DFT results

| formula | space group | system | method | result |
|---|---|---|---|---|
| Bi$_2$SnLa | P4/mmm, #123 | - | DFT-HSE06 | density of states N(E) averaged over approximately E$_F$ ± 0.4 eV 0.544 states/eV per atom |
| TiHfAsP | P6$_3$mc, #186 | - | optB88-vdW | density of states N(E) averaged over approximately E$_F$ ± 0.4 eV 0.366 states/eV per atom |
| Al$_9$Ni$_2$ | P2$_1$/c, #14 | - | rev-vdW-DF2 | density of states N(E) averaged over approximately E$_F$ ± 0.4 eV 0.331 states/eV per atom |
| Ni$_2$PdPtSi$_2$ | P4mm, #99 | neutral antisite Si on the Pt sublattice (Si$_\text{Pt}$), simulation box of 24 atoms | DFT-PBEsol | density of states N(E) averaged over approximately E$_F$ ± 0.4 eV 0.322 states/eV per atom |
| SnIrU | P$\bar{6}$2m, #189 | neutral antisite Ir on the U sublattice (Ir$_\text{U}$), simulation box of 27 atoms | DFT-PBEsol | density of states N(E) averaged over approximately E$_F$ ± 0.4 eV 1.600 states/eV per atom; electron spin polarization in an energy window around E$_F$ 62.59 %; total spin magnetic moment of the cell 12.67 Bohr magnetons; maximum atom-resolved spin moment 1.681 Bohr magnetons |
| Cr$_3$Ge | Pm$\bar{3}$n, #223 | Ge-site Ga (Ga$_\text{Ge}$), 12.5% Ga doping | BEEF-vdW | density of states N(E) averaged over approximately E$_F$ ± 0.4 eV 0.790 states/eV per atom |
| Rh2Cd5 | Pbam | - | DFT (LDA) | density of states N(E) averaged over approximately E$_F$ ± 0.4 eV 0.409 states/eV per atom |
| RuZr$_4$N$_2$ | Cmcm, #63 | Zr-site Sc (Sc$_\text{Zr}$) (next to 2 N and 2 Ru), on 1 of 16 sublattice sites | BEEF-vdW | density of states N(E) averaged over approximately E$_F$ ± 0.4 eV 0.519 states/eV per atom |
| ordered RuGe$_{0.5}$Si$_{0.5}$ | Fm$\bar{3}$m, #225 | Ru-site Co (Co$_\text{Ru}$), on 1 of 16 sublattice sites | DFT-PBEsol | density of states N(E) averaged over approximately E$_F$ ± 0.4 eV 0.298 states/eV per atom |
| NiAs-type CuSn | P6$_3$/mmc, #194 | - | AM05 | density of states N(E) averaged over approximately E$_F$ ± 0.4 eV 0.318 states/eV per atom |
| ZnCa$_2$NSb | P4/mmm, #123 | neutral Ca vacancy (V$_\text{Ca}$), simulation box of 30 atoms | DFT-r2SCAN | density of states N(E) averaged over approximately E$_F$ ± 0.4 eV 0.186 states/eV per atom |
| ZnCo$_4$Sc | F$\bar{4}$3m, #216 | - | DFT (LDA) | density of states N(E) averaged over approximately E$_F$ ± 0.4 eV 1.302 states/eV per atom; electron spin polarization in an energy window around E$_F$ -50.80 %; maximum atom-resolved spin moment 1.077 Bohr magnetons |
| Hf6CN5 | R-3 | As substituting for N (site 1 of 3), 1 in 20 | WC | density of states N(E) averaged over approximately E$_F$ ± 0.4 eV 0.231 states/eV per atom |
| Ta$_3$ZrC$_4$ | I4/mmm, #139 | - | HISS | density of states N(E) averaged over approximately E$_F$ ± 0.4 eV 0.231 states/eV per atom |
| AlLa$_3$O | Pm$\bar{3}$m, #221 | neutral Al vacancy (V$_\text{Al}$), simulation box of 40 atoms | AM05 | density of states N(E) averaged over approximately E$_F$ ± 0.4 eV 0.779 states/eV per atom |
| Zn$_3$Au$_2$Y$_2$ | C2/m, #12 | - | HSE12 | density of states N(E) averaged over approximately E$_F$ ± 0.4 eV 0.401 states/eV per atom |
| Pt$_6$Rh$_2$CoSc$_3$ | C2/m, #12 | - | r2SCAN+SOC | density of states N(E) averaged over approximately E$_F$ ± 0.4 eV 0.643 states/eV per atom; maximum atom-resolved spin moment 2.044 Bohr magnetons; highest atom-resolved orbital moment m$_L$ in absolute value 0.054 Bohr magnetons |
| NbRb$_2$Br$_2$I$_4$ | C2/m, #12 | - | DFT-HSE06 | density of states N(E) averaged over approximately E$_F$ ± 0.4 eV 0.323 states/eV per atom |
| B2 CoGa | Pm-3m | Ni substituting for Ga, 1 in 16 | r2SCAN+SOC | density of states N(E) averaged over approximately E$_F$ ± 0.4 eV 0.583 states/eV per atom |
| VRuIr6 | P4/mmm | neutral V-on-Ru antisite, 32-atom cell | DFT-PBEsol | density of states N(E) averaged over approximately E$_F$ ± 0.4 eV 0.881 states/eV per atom |
| Ga$_3$Zn$_2$Ca | P6/mmm, #191 | - | DFT-r2SCAN | density of states N(E) averaged over approximately E$_F$ ± 0.4 eV 0.313 states/eV per atom |
| Mg4Pd2Ag3 | P-3m1 | Cd substituting for Mg (next to 7 Ag, 4 Mg and 3 Pd), 1 in 16 | DFT-r2SCAN | density of states N(E) averaged over approximately E$_F$ ± 0.4 eV 0.330 states/eV per atom |
| TiHfGe | P31m, #157 | neutral Ge vacancy (V$_\text{Ge}$) (next to 3 Hf and 6 Ti), simulation box of 27 atoms | DFT-HSE06 | density of states N(E) averaged over approximately E$_F$ ± 0.4 eV 0.393 states/eV per atom |
| LaCa$_2$Se$_3$ | P$\bar{3}$m1, #164 | neutral native Se interstitial (Se$_\text{i}$), simulation box of 24 atoms | PBEsol+D3(BJ) | density of states N(E) averaged over approximately E$_F$ ± 0.4 eV 0.193 states/eV per atom |